Calculated properties

| formula | space group | case | theory | remark | result |
|---|---|---|---|---|---|
| kyanite (Al2SiO5) | - | mobile electrons | r²SCAN+SOC | - | Seebeck coefficient at 300 K (doping 1e+18 per cm³) -381 μV/K; Seebeck coefficient at 300 K (doping 1e+19 per cm³) -193 μV/K; Seebeck coefficient at 300 K (doping 1e+20 per cm³) -58 μV/K |
| tetragonal Ag2MgSiSe4 | I-42m | mobile electrons | r²SCAN+SOC | - | Seebeck coefficient at 300 K (doping 1e+18 per cm³) -270 μV/K; Seebeck coefficient at 300 K (doping 1e+19 per cm³) -105 μV/K; Seebeck coefficient at 300 K (doping 1e+20 per cm³) -28 μV/K |
| β-BaZrF6 | - | mobile electrons | HSE06+SOC | The electrons are so heavy that they may hop rather than move in bands, which the calculation assumes | Seebeck coefficient at 300 K (doping 1e+18 per cm³) -763 μV/K; Seebeck coefficient at 300 K (doping 1e+19 per cm³) -564 μV/K; Seebeck coefficient at 300 K (doping 1e+20 per cm³) -366 μV/K; Seebeck coefficient at 300 K (doping 1e+21 per cm³) -168 μV/K |
| defect chalcopyrite ZnGa2S4 | - | positive charge carriers (holes) | r²SCAN+SOC | - | Seebeck coefficient at 300 K (doping 1e+18 per cm³) 639 μV/K; Seebeck coefficient at 300 K (doping 1e+19 per cm³) 442 μV/K; Seebeck coefficient at 300 K (doping 1e+20 per cm³) 253 μV/K; Seebeck coefficient at 300 K (doping 1e+21 per cm³) 99 μV/K |